Simulation summary

InGaO3 in Pna21
functional: DFT-LDA
formation energy: -2.00 eV/atom

LiZn3InS5 in P1, No. 1
functional: hybrid DFT (HSE06)
calculated band gap: 3.05 eV

Ni3Ga2Ge in P212121, No. 19
functional: DFT (r2SCAN)
bulk modulus: 162 GPa

K12(AsO5)(AsO4)3 in P1
functional: r2SCAN+rVV10
volume: 17.2 Å³/atom

monoclinic As2Se3 in P21/c
functional: r2SCAN+D4
shear modulus: 6 GPa
Young's modulus: 16 GPa
expt.: As2Se3 (amorphous): shear modulus = 7 GPa (solid-like (unrelaxed) modulus of the glass); As2Se3 (amorphous, glass): Young's modulus = 18.3 GPa

La2FePd6 in Fm-3m, No. 225, (331) facet
functional: DFT (r2SCAN)
work function: 3.75 eV

chalcopyrite BeSiN2
functional: evGW0
calculated band gap: 5.89 eV

TlAlAs2 in I-42d, No. 122
functional: DFT (r2SCAN)
formation energy: -0.27 eV/atom

Hf12TlPbGe4C6 in P-6, No. 174
functional: DFT (r2SCAN)
density: 12.19 g/cm³
energy above competing phases: 72 meV/atom
cohesive energy: 6.74 eV/atom
states at Fermi level: 0.19 per eV per atom

Li4ZnGe2Te3S4 in C2
functional: r2SCAN+rVV10
formation energy: -0.81 eV/atom

TiTaN2 in P-6m2, No. 187
functional: DFT (r2SCAN)
formation energy: -1.49 eV/atom

PbMgI4 in P2/m, No. 10
functional: r2SCAN+rVV10
bulk modulus: 16 GPa

Gd2RhAg in P4/mmm, No. 123
functional: DFT (r2SCAN)
bulk modulus: 84 GPa

K8Ag8Mg8HfSn7O32 in P1, No. 1, point defect Pd_Ag
functional: the study of a defect (r2SCAN+rVV10, against HSE06's band edges)
defect's formation energy in mid-gap, under the growth that favours it: 1.94 eV

SnS in P213, No. 198
functional: the RPA on two polymorphs (on r2SCAN's orbitals)
energy above the other structure by the RPA: 52 meV per atom

Ca2MgTe3 in P63/mmc, No. 194, (10-14) facet
functional: r2SCAN+rVV10
surface energy: 0.66 J/m2

Ga3VO7 in R3m
functional: DD-RSH-CAM with spin-orbit coupling
calculated excess of the least direct gap over the band gap by DD-RSH-CAM: 0.00 eV

Zr5Ga2C3 in R-3m, No. 166
functional: DFT (r2SCAN)
volume: 16.2 Å³/atom

TiMoCoSi2 in Imm2, No. 44
functional: DFT (r2SCAN)
remark: the magnetic order is undecided
largest atomic moment: 0.17 μB
magnetisation: 0.00 T
size of the spin polarisation at Fermi level: 0.00 %
lead of parallel spins over the best other order: 0.0 meV per magnetic atom

SrLaScGeO6 in R3, No. 146, (2-1-13) facet
functional: DFT (r2SCAN)
surface energy: 1.27 J/m2

W2N3 in P63/mcm, No. 193, (10-13) facet
functional: DFT (r2SCAN)
surface energy: 2.45 J/m2

K2BiPaO6 in Pm-3m, No. 221, neutral point defect v_O
functional: DFT (r2SCAN)
change of the net moment by a vacancy: 0.00 μB

ScTi8O6 in P2/m, No. 10, point defect He_i
functional: DFT (r2SCAN)
binding energy of one added He atom: -0.72 eV
volume that one added He atom takes up: 2.6 Å³
change of the cell's net moment with one He atom added: 0.00 μB

Co2O3 in C2/m
functional: r2SCAN+U+rVV10
magnetic moment: 0.00 μB/atom

W3Se5S in Cmc21, No. 36
functional: the study of doping limits (r2SCAN+rVV10, against HSE06's band edges)
n-type doping limit below the conduction-band bottom: -1.02 eV

Be2SnSiAs4 in Pc, No. 7, (010) facet
functional: DFT (r2SCAN)
surface energy: 0.81 J/m2

InGa3S5 in C2
functional: r2SCAN+rVV10
formation energy: -0.74 eV/atom

Ni7PtGa16S32 in Cm, No. 8
functional: r2SCAN+rVV10
density: 4.18 g/cm³
energy above competing phases: 41 meV/atom
cohesive energy: 4.05 eV/atom

(COS)(CO2)7 in P1, No. 1
functional: r2SCAN+rVV10
bulk modulus: 10 GPa

PdBi2 in Pa-3, No. 205
functional: DFT (r2SCAN)
formation energy: -0.19 eV/atom

L12 HfPt3
functional: DFT (r2SCAN)
bulk modulus: 252 GPa

BaHf12Se8 in P4/mmm, No. 123
functional: DFT (r2SCAN)
surface energy of the lowest termination of the easiest face: 0.17 J/m²
work function of the lowest termination of the easiest face: 3.93 eV